Computed values

When the gas-phase proton-transfer reaction SnCl2 + CH3CH2OH → Sn(CH3CH2O)Cl + HCl is calculated with PW6B95-D3(BJ)//ωB97X-D3(BJ), the ΔH_rxn at 298 K is 51.1 kJ/mol. When an O atom (bonded to 3 Ga; 3.73 Å from the defect) at an O vacancy holding one H (charge +1; as H on metal; the missing O was bonded to 2 Ga and 1 Zn; nearest metals Zn at 1.7 Å, Ga at 1.8 Å, Ga at 3.1 Å, Ga at 3.3 Å and Ga at 3.3 Å) in Ga-Zn-O in the amorphous phase (Ga:Zn at. ratio 2:1) is calculated with HSE06 on r2SCAN geometries (remark: such values missed their lab check; a learned potential made the glass), the ¹⁷O quadrupolar coupling constant C_Q is 4.17 MHz. When an ordered monolayer of the thiol C12H26S (R-SH → RS* + H*, R = dodecyl, H* on a surface anion) on uncovered β-Ga2O3 (010) surface (2.91 molecules per nm², 2 per cell) is calculated with r2SCAN+rVV10 on rev-vdW-DF2 geometries (remark: not checked against measurements; the uncoated surface has a lower, rebuilt form), the energy of reaction per attached molecule starting from the unfunctionalised substrate and the gas (negative if downhill) is -3.44 eV. When a Ga atom (bonded to 5 O; to 6 O without the defect; 2.33 Å from the defect) at an O vacancy (charge +2; the missing O was bonded to 3 Ga; nearest metals Ga at 2.0 Å, Ga at 2.0 Å, Ga at 2.3 Å, Ga at 2.8 Å and Ga at 3.0 Å) in amorphous In-Ga oxide (In:Ga = 1:5) is calculated with LAK on r2SCAN geometries (remark: such values missed their lab check; a learned potential made the glass), the ⁷¹Ga quadrupolar coupling constant C_Q is -16.5 MHz. We ran r2SCAN+rVV10 on the reaction N (adatom) + Si (top layer) → N (top layer) + Si (adatom) (incorporation of an adatom) on bare Si(001)-(2×1) surface, biaxial strain −3.0% (2.22 nm² cell) and found that its bond length averaged over the N adatom's bonds to the host lattice is 1.65 Å and its d_avg(N–host) for the bonds of top-layer N is 1.80 Å. We ran HSE06 on r2SCAN geometries on an O atom (bonded to 1 In and 3 Ga; 2.82 Å from the defect) at an O vacancy holding two H (charge +2; as one H on metal and a hydroxyl; the missing O was bonded to 2 In and 1 Ga; nearest metals Ga at 1.9 Å, In at 2.7 Å, Ga at 3.0 Å, Ga at 3.2 Å and In at 3.4 Å) in In-Ga-O in the amorphous phase (In:Ga at. ratio 1:2) (remark: such values missed their lab check; a learned potential made the glass) and found that its ¹⁷O quadrupolar coupling constant C_Q is -2.21 MHz. When the reaction C (second layer) + Si (top layer) → C (top layer) + Si (second layer) (direct exchange between the top two layers; the two bonded atoms swap places directly, with no adatom or vacancy to help) on bare Si(001)-(2×1) surface, biaxial strain +1.5% (2.44 nm² cell) is calculated with transition-state theory on RPBE//r2SCAN+rVV10 (remark: not checked against measurements; the reference surface relaxed to a lower form), the log10 of the rate constant in s⁻¹ at 400 °C is 1.2, the log10 of the rate constant in s⁻¹ at 600 °C is 3.9, the log10 of the rate constant in s⁻¹ at 800 °C is 5.7 and the log10 of the rate constant in s⁻¹ at 1000 °C is 6.9. We ran r²SCAN on Mn substituting for Al at the coincidence interface of Al-terminated θ-CuAl2(001) with O-terminated α-quartz SiO2(0001) (one solute atom per 1.08 nm², matched at 3:5 surface cells, rotated by 15°, SiO2 strained by 3.5% and -0.4%) (remark: this method missed its lab check; an idealized interface, with no sites tried inside the SiO2; the partner has distorted; the conductor would break within itself first; the fracture surfaces are metastable; the bare oxygen-rich face may have a lower form) and found that its Rice-Wang strengthening energy per solute atom (positive = strengthening, negative = embrittling), solute remaining on the CuAl2 surface is 0.00 eV and its ΔW_sep/A, solute on the CuAl2 fracture surface is 0.00 J/m².